First-principles data

Within ωB97M-V//PBE0-D3(BJ), the gas-phase reaction Se(NEtMe)2 → Se(NEtMe) + NEtMe (remark: not checked against measurements) is found to have a bond dissociation enthalpy at 298 K of 173.3 kJ mol⁻¹, a reaction free energy at 298 K and 1 bar of 111 kJ mol⁻¹, a reaction free energy at 500 K and 1 bar of 68 kJ mol⁻¹ and a reaction free energy at 700 K and 1 bar of 27 kJ mol⁻¹. Within ωB97M-V//PBE0-D3(BJ), the gas-phase reaction TaOCl3 → TaOCl2 + Cl is found to have a bond dissociation enthalpy at 298 K of 466.8 kJ mol⁻¹, a reaction free energy at 298 K and 1 bar of 423 kJ mol⁻¹, a reaction free energy at 500 K and 1 bar of 394 kJ mol⁻¹ and a reaction free energy at 700 K and 1 bar of 366 kJ mol⁻¹. the gas-phase reaction AlPhCl2 → AlCl2 + Ph was studied in ωB97M-V//PBE0-D3(BJ) (remark: not checked against measurements), where its bond dissociation enthalpy at 298 K equals 401.8 kJ mol⁻¹, its reaction free energy at 298 K and 1 bar equals 347 kJ mol⁻¹, its reaction free energy at 500 K and 1 bar equals 308 kJ mol⁻¹ and its reaction free energy at 700 K and 1 bar equals 270 kJ mol⁻¹. the gas-phase reaction RhCp(CO)(CNMe) → RhCp(CNMe) + CO (CNMe: methyl isocyanide) was studied in r2SCAN-D4//PBE0-D3(BJ) (remark: not checked against measurements; a ground state's spin is unsure), where its bond dissociation enthalpy at 298 K equals 258.6 kJ mol⁻¹. Within r2SCAN-D4//PBE0-D3(BJ), the gas-phase reaction Mg(hfac)2 → Mg(hfac) + hfac (hfac: hexafluoroacetylacetonato) (remark: not checked against measurements) is found to have a bond dissociation enthalpy at 298 K of 541.1 kJ mol⁻¹. Within r2SCAN-D4//PBE0-D3(BJ), the gas-phase reaction Si3H8 → SiH(SiH3)2 + H is found to have a bond dissociation enthalpy at 298 K of 343.6 kJ mol⁻¹. Within CCSD(T)//PBE0-D3(BJ), the gas-phase reaction MnCp(CO)2(thf) → MnCp(CO)(thf) + CO (thf: tetrahydrofuran) (remark: a ground state's spin is unsure; the program warned about an electronic state) is found to have a bond dissociation enthalpy at 298 K of 189.3 kJ mol⁻¹. the gas-phase reaction SnH3(NCO) → SnH3 + NCO was studied in ωB97M-V//PBE0-D3(BJ) in PySCF (remark: not checked against measurements), where its bond dissociation enthalpy at 298 K equals 375.5 kJ mol⁻¹. Within ωB97M-V//PBE0-D3(BJ), the gas-phase reaction SbCl3(PH3) → SbCl3 + PH3 (remark: not checked against measurements; a ligand is only loosely held) is found to have a bond dissociation enthalpy at 298 K of 14.3 kJ mol⁻¹, a reaction free energy at 298 K and 1 bar of -20 kJ mol⁻¹, a reaction free energy at 500 K and 1 bar of -45 kJ mol⁻¹ and a reaction free energy at 700 K and 1 bar of -70 kJ mol⁻¹. the gas-phase reaction W(vinyl)F5 → WF5 + vinyl was studied in ωB97M(2)//PBE0-D3(BJ) (remark: not checked against measurements), where its bond dissociation enthalpy at 298 K equals 240.1 kJ mol⁻¹. the gas-phase reaction Hf(nPr)4 → Hf(nPr)3 + nPr was studied in CCSD(T)//PBE0-D3(BJ) (remark: not checked against measurements), where its bond dissociation enthalpy at 298 K equals 324.7 kJ mol⁻¹. the gas-phase reaction NbMeCl4 → NbCl4 + Me was studied in ωB97M-V//PBE0-D3(BJ) (remark: not checked against measurements), where its bond dissociation enthalpy at 298 K equals 155.5 kJ mol⁻¹, its reaction free energy at 298 K and 1 bar equals 109 kJ mol⁻¹, its reaction free energy at 500 K and 1 bar equals 76 kJ mol⁻¹ and its reaction free energy at 700 K and 1 bar equals 45 kJ mol⁻¹. the gas-phase reaction Ge(NMe2)(OH)3 → Ge(OH)3 + NMe2 was studied in PBE0-D3(BJ) (remark: not checked against measurements), where its bond dissociation enthalpy at 298 K equals 300.6 kJ mol⁻¹ and its entropy of reaction at 298 K and 1 bar equals 194 J/(mol K). the gas-phase reaction Zr(NMe2)(OH)3 → Zr(OH)3 + NMe2 was studied in CCSD(T)//PBE0-D3(BJ) (remark: not checked against measurements), where its bond dissociation enthalpy at 298 K equals 359.0 kJ mol⁻¹. Within CCSD(T)//PBE0-D3(BJ), the gas-phase reaction NH2I → NH2 + I (remark: not checked against measurements) is found to have a bond dissociation enthalpy at 298 K of 178.7 kJ mol⁻¹. the gas-phase reaction Ti(NMe2)3(OEt) → Ti(NMe2)2(OEt) + NMe2 was studied in ωB97M(2)//PBE0-D3(BJ) (remark: not checked against measurements), where its bond dissociation enthalpy at 298 K equals 332.6 kJ mol⁻¹. the gas-phase reaction Ta(nBu)Cl4 → TaCl4 + nBu was studied in CCSD(T)//PBE0-D3(BJ), where its bond dissociation enthalpy at 298 K equals 222.0 kJ mol⁻¹. Within ωB97M(2)//PBE0-D3(BJ), the gas-phase reaction Sn(tBu)(NMe2)3 → Sn(NMe2)3 + tBu is found to have a bond dissociation enthalpy at 298 K of 229.3 kJ mol⁻¹. the gas-phase reaction Ni(CO)4 → Ni(CO)3 + CO was studied in ωB97M(2)//PBE0-D3(BJ) (remark: this method missed its lab check), where its bond dissociation enthalpy at 298 K equals 157.2 kJ mol⁻¹. Within CCSD(T)//PBE0-D3(BJ), the gas-phase reaction IrCp(CO)(PH3) → IrCp(PH3) + CO (remark: not checked against measurements; a species has a lower, rearranged form) is found to have a bond dissociation enthalpy at 298 K of 291.8 kJ mol⁻¹. Within ωB97M(2)//PBE0-D3(BJ), the gas-phase reaction MoOF4 → MoOF3 + F is found to have a bond dissociation enthalpy at 298 K of 431.3 kJ mol⁻¹. Within ωB97M(2)//PBE0-D3(BJ), the gas-phase reaction GeCl3I → GeCl3 + I is found to have a bond dissociation enthalpy at 298 K of 250.8 kJ mol⁻¹. the gas-phase reaction Ru(hfac)2 → Ru(hfac) + hfac (hfac: hexafluoroacetylacetonato) was studied in ωB97M(2)//PBE0-D3(BJ) (remark: not checked against measurements; a ground state's spin is unsure), where its bond dissociation enthalpy at 298 K equals 456.1 kJ mol⁻¹. the gas-phase reaction Nb(NtBu)I3 → Nb(NtBu)I2 + I was studied in r2SCAN-D4//PBE0-D3(BJ) (remark: not checked against measurements), where its bond dissociation enthalpy at 298 K equals 309.3 kJ mol⁻¹. the gas-phase reaction CF3Cl → CF3 + Cl was studied in PBE0-D3(BJ), where its bond dissociation enthalpy at 298 K equals 354.0 kJ mol⁻¹ and its entropy of reaction at 298 K and 1 bar equals 144 J/(mol K). Within PBE0-D3(BJ), the gas-phase reaction WCl5(OMe) → WCl5 + OMe (remark: not checked against measurements; spin-orbit coupling is treated only roughly) is found to have a bond dissociation enthalpy at 298 K of 256.4 kJ mol⁻¹ and an entropy of reaction at 298 K and 1 bar of 172 J/(mol K). the gas-phase reaction BMe2Cl → BMeCl + Me was studied in ωB97M-V//PBE0-D3(BJ) (remark: not checked against measurements), where its bond dissociation enthalpy at 298 K equals 446.9 kJ mol⁻¹, its reaction free energy at 298 K and 1 bar equals 396 kJ mol⁻¹, its reaction free energy at 500 K and 1 bar equals 361 kJ mol⁻¹ and its reaction free energy at 700 K and 1 bar equals 325 kJ mol⁻¹. the gas-phase reaction Hf(MeCp)2Me(OMe) → Hf(MeCp)2Me + OMe was studied in r2SCAN-D4//PBE0-D3(BJ) (remark: not checked against measurements), where its bond dissociation enthalpy at 298 K equals 426.0 kJ mol⁻¹. Within ωB97M(2)//PBE0-D3(BJ), the gas-phase reaction AlH2(CF3) → AlH2 + CF3 (remark: not checked against measurements) is found to have a bond dissociation enthalpy at 298 K of 336.5 kJ mol⁻¹. the gas-phase reaction TaF5(OMe2) → TaF5 + Me2O was studied in r2SCAN-D4//PBE0-D3(BJ) (remark: not checked against measurements), where its bond dissociation enthalpy at 298 K equals 101.1 kJ mol⁻¹. the gas-phase reaction Ag(hfac)(py) → Ag(hfac) + pyridine (hfac: hexafluoroacetylacetonato, py: pyridine) was studied in r2SCAN-D4//PBE0-D3(BJ) (remark: not checked against measurements), where its bond dissociation enthalpy at 298 K equals 130.1 kJ mol⁻¹. Within CCSD(T)//PBE0-D3(BJ), the gas-phase reaction ZnEt2(C2H4) → ZnEt2 + C2H4 (remark: not checked against measurements; a ligand is only loosely held) is found to have a bond dissociation enthalpy at 298 K of 14.0 kJ mol⁻¹.